First-principles data

Task: estimate the DFT (r2SCAN) result for MgMoO$_4$·H$_2$O (P$\bar{1}$, triclinic).
Answer: frequency of the most intense IR-active phonon 3650 cm⁻¹, integrated IR intensity (strongest peak) 845 km/mol, IR intensity summed over all modes 6155 km/mol and highest polar LO phonon frequency 3670 cm⁻¹

Q: What does DFT (r2SCAN) give for Cu$_2$HgSiSe$_3$S (Cm, monoclinic)?
A: The frequency of the most intense IR-active phonon is 464 cm⁻¹, the integrated IR intensity (strongest peak) is 530 km/mol, the IR intensity summed over all modes is 1959 km/mol and the highest polar LO phonon frequency is 481 cm⁻¹.